Calculated properties

| Formula | System | Method | Remark | Energy relative to the wurtzite film [meV per formula unit] |
|---|---|---|---|---|
| layered hexagonal (held flat) Al0.67Sc0.33N with La on 8.33% of the cation sites | clamped to the wurtzite phase's (0001) plane at 0% biaxial strain, one quasi-random Al28Sc16La4N48 cell | HSE06 on r2SCAN+rVV10 geometries | not checked against measurements | 302.4 |